First-principles data

| Crystal | Symmetry | System | Functional | Remark | Result |
|---|---|---|---|---|---|
| HfTi4Al2C3 | R3m | Nb substituting for Hf, 1 in 4 | WC | - | average DOS within approximately ±0.4 eV of the Fermi level 0.354 states/eV per atom |
| Zr6In2N | Fm-3m | P substituting for N, 1 in 4 | HSE06 hybrid DFT | - | average DOS within approximately ±0.4 eV of the Fermi level 0.719 states/eV per atom |
| ZrPd14In | P4/mmm | neutral antisite Zr on the Pd sublattice (site 2 of 5), 32-atom cell | DFT (PBEsol) | - | average DOS within approximately ±0.4 eV of the Fermi level 0.900 states/eV per atom |
| La2Pt4ZnGa3 | P-4m2 | neutral antisite Pt on the La sublattice, 30-atom cell | DFT (PBEsol) | - | average DOS within approximately ±0.4 eV of the Fermi level 0.532 states/eV per atom |
| TaWIr6 | P4/mmm | neutral Ir vacancy (site 2 of 2), 32-atom cell | r2SCAN meta-GGA | - | average DOS within approximately ±0.4 eV of the Fermi level 0.423 states/eV per atom |
| Mg4RhGa | I4/mcm | Pb substituting for Ga, 1 in 4 | TPSS | - | average DOS within approximately ±0.4 eV of the Fermi level 0.380 states/eV per atom |
| Ti4Mo3Al9 | P4/mmm | vanadium substituting for Ti (site 2 of 3), 1 in 8 | r2SCAN-L | - | average DOS within approximately ±0.4 eV of the Fermi level 0.633 states/eV per atom |
| Mg8Pd2Sn3 | Cmmm | - | HSE12 | - | average DOS within approximately ±0.4 eV of the Fermi level 0.249 states/eV per atom |
| TiMoC2 | R-3m | Nb substituting for Mo, 1 in 7 | rMS-RPBEl | - | average DOS within approximately ±0.4 eV of the Fermi level 0.329 states/eV per atom |
| CrTi2ZrN4 | R3m | - | DFT (PBEsol) | - | average DOS within approximately ±0.4 eV of the Fermi level 0.379 states/eV per atom; spin polarization ratio near the Fermi energy -4.66 %; maximum spin magnetic moment on a single atom 1.945 μ_B |
| ordered Ge2.5Si2.5C | P1 | neutral interstitial Li atom, 48-atom cell | GFN1-xTB (tight binding) | - | average DOS within approximately ±0.4 eV of the Fermi level 0.159 states/eV per atom |
| Mo6CoAg | Pm-3 | In substituting for Ag, 1 in 4 | DFT (PBEsol) | - | average DOS within approximately ±0.4 eV of the Fermi level 1.025 states/eV per atom; spin polarization ratio near the Fermi energy -10.96 %; maximum spin magnetic moment on a single atom 0.772 μ_B |
| YCoGe | P4/nmm | neutral Y vacancy, 24-atom cell | HISS | - | average DOS within approximately ±0.4 eV of the Fermi level 0.314 states/eV per atom |
| ordered TiTa0.5Nb0.5C2 | Pmm2 | N substituting for C (site 4 of 4), 1 in 16 | r2SCAN meta-GGA | - | average DOS within approximately ±0.4 eV of the Fermi level 0.283 states/eV per atom |
| NiTeBr | P-1 | - | r2SCAN+D3(BJ) | doubtful: a missing or small moment may come from starting with too little spin, or none | average DOS within approximately ±0.4 eV of the Fermi level 0.795 states/eV per atom |
| V2Nb2C3Si | P3m1 | Ti substituting for V (site 3 of 4), 8.33% Ti | HSE06 hybrid DFT | - | average DOS within approximately ±0.4 eV of the Fermi level 0.401 states/eV per atom |
| InGa2AlAs4 | C2/m | neutral In vacancy, 32-atom cell | DFT (PBEsol) | - | average DOS within approximately ±0.4 eV of the Fermi level 0.427 states/eV per atom |
| ordered Sn0.5Ge0.5 | P-4m2 | Sb substituting for Sn (site 1 of 2), 1 in 16 | HSE06 hybrid DFT | - | average DOS within approximately ±0.4 eV of the Fermi level 0.134 states/eV per atom |
| ordered Hf1.5Zr0.5NiGeSi | Cm | - | r2SCAN meta-GGA | - | average DOS within approximately ±0.4 eV of the Fermi level 0.468 states/eV per atom; mixing enthalpy with respect to C2/m Hf2NiGeSi and C2/m Zr2NiGeSi 5.409 meV/atom |
| Cu2Si | P-62m | neutral antisite Cu on the Si sublattice (site 1 of 2), 27-atom cell | HSE06 hybrid DFT | - | average DOS within approximately ±0.4 eV of the Fermi level 0.207 states/eV per atom |
| ordered SnS0.75Se0.25Te | P3m1 | vanadium substituting for Sn (site 1 of 4), 1 in 12 | rVV10 | - | average DOS within approximately ±0.4 eV of the Fermi level 0.513 states/eV per atom |
| YSi3 | I4/mmm | Ti substituting for Y (site 2 of 2), 25% Ti | r2SCAN+SOC | - | average DOS within approximately ±0.4 eV of the Fermi level 0.431 states/eV per atom |
| YTi2Pd9 | P4/mmm | neutral Ti-on-Pd antisite (site 2 of 4), 24-atom cell | DFT (PBEsol) | - | average DOS within approximately ±0.4 eV of the Fermi level 0.521 states/eV per atom |
| omega-Ti | - | Sn on a lattice site (14-fold site), 1 in 36 | HSE06 hybrid DFT | doubtful: the average over energy may be far from the value at the Fermi level itself, and can even change the other way | average DOS within approximately ±0.4 eV of the Fermi level 0.625 states/eV per atom |